compound	space group	functional	remark	net moment [μB per atom]
Na2ZrI6	P-31m	r2SCAN+rVV10	-	0.0
FePd7Be8	Fd-3m	DFT (r2SCAN)	-	0.0
In₂MoO₆	C2/c, #15	r2SCAN+rVV10	-	0.0
CuMnTeO₅F	Pna2₁, #33	r2SCAN+U	-	0.0
CuNi₂Te₄	Fd3̄m, #227	DFT (r2SCAN)	-	0.0
ScSiBi₄	P2₁/m, #11	r2SCAN+rVV10	-	0.0
LaVAl₂	R3̄m, #166	DFT (r2SCAN)	-	0.9
Th₃Ni₃Bi₄	P4/nmm, #129	DFT (r2SCAN)	-	0.0
RuNb₂O₆	P321, #150	DFT (r2SCAN)	-	0.0
MgTa2O6	Pbcn	r2SCAN+rVV10	-	0.0
In₄B	C2/m, #12	DFT (r2SCAN)	-	0.0
SrMg₂O₃	C2/m, #12	DFT (r2SCAN)	-	0.0
Cu₂Se₃	P3̄m1, #164	r2SCAN+rVV10	-	0.0
MgGaAt₅	C2/m, #12	r2SCAN+rVV10	-	0.0
Fe₂Al₂Si₃	Im3̄m, #229	DFT (r2SCAN)	-	0.0
Hf₄Fe₇Co	P6̄2m, #189	DFT (r2SCAN)	-	1.2
ZrNb₃Mn₈	P4̄m2, #115	DFT (r2SCAN)	-	0.0
Fe₆Cu₂Al	R3̄, #148	DFT (r2SCAN)	-	1.7
Ba₃IrO₅	P4bm, #100	DFT (r2SCAN)	-	0.1
NaPb₃PmO₅	P2₁/m, #11	DFT (r2SCAN)	4f moments left out	0.0
Li₄AgO₃	Pmmm, #47	DFT (r2SCAN)	the magnetic order is undecided	0.1
Sn₂SbO₆	P2₁/c, #14	r2SCAN+rVV10	-	0.0
BeB2O4	R-3	DFT (PBEsol)	-	0.0
HfRu₂Te₆	Pnnm, #58	r2SCAN+rVV10	-	0.0